DFT results

According to DFT (PBE), Fe₂CoNiB₄ [No. 25] (1/1 superlattice) has a largest spin moment on one atom of 0.823 μB.